Computed values

r²SCAN+rVV10 run on wurtzite-stannite Cu2MgSiS4 finished: density = 3.47 g/cm³, energy above competing phases = 8 meV/atom, cohesive energy = 4.24 eV/atom [measured: density 3.392 g/cm³ (orthorhombic, from X-ray cell)]
r²SCAN+rVV10 run on Hg5Te4S in R3m (remark: only rough, in a semimetal) finished: ratio of the second-greatest to the greatest of the three principal plasma energies = 1
HSEsol run on cubic Pt3Bi2S2 (platinum bismuth sulfide) in I2_13, no. 199 finished: magnetic moment = 0.0 μB/atom
r²SCAN+rVV10 run on SrCuTeF in P4/nmm, (102) surface finished: ionization potential = 3.5 eV